First-principles data

- Sn substituting for Ga, with F added, near the a-Al2O3/a-InGaZnO4 interface, 6.9 angstroms inside the InGaZnO4 (amorphous) from interface 1: DFT-r2SCAN (remark: one site in one model; includes a wider rearrangement of the stack; not checked against measurements) energy to release F to an interstitial site 6.3 Å into amorphous InGaZnO4, Fermi level at the VBM of amorphous InGaZnO4 0.14 eV